First-principles data

1. TlAgTiMg, thin (110)-oriented layer, approximately 10 Å thick, with Pb on the outermost Tl sites: optB88-vdW near-E_F spin polarization 0.48 %, maximum site-projected spin moment 0.551 μB
2. HgPd, thin (110)-oriented layer, approximately 11 Å thick, with Fe on the outermost Hg sites: GGA-PBE near-E_F spin polarization -73.76 %, maximum site-projected spin moment 3.392 μB